DFT results

According to r2SCAN molecular dynamics, the Ga primary knock-on atom (PKA) in cubic gallium(III) phosphide (F4̄3m, No. 216) (PKA coordinated by 4 P, 144-atom supercell, 0 K, recoil direction [-1 -0.72 0.65], 11° from the direction to a bonded neighbor, impact parameter 0.5 Å with the P atom 2.3 Å ahead, single trajectory, PKA energy 17.2 eV) has a number of vacant Ga sites left of 0.00, a number of vacant P sites left of 0.00, a number of atoms left out of place (interstitial, shifted or on another element's site) of 2, a number of atoms that took a like atom's site of 1 and a final distance of the struck atom from its site of 0.0 Å.